Calculated properties

Within DFT (PBEsol), cesium sodium antimonide (CsNaSb) in I4/mmm, #139 is found to have a D(E) averaged from about 0.2 eV below to about 0.2 eV above E_F of 0.151 states/eV per atom, a G_Hill of 6.95 GPa, an E_VRH of 17.96 GPa, a second-order elastic constant C11 of 34.57 GPa, a second-order elastic constant C12 of 1.07 GPa and a second-order elastic constant C13 of 6.14 GPa.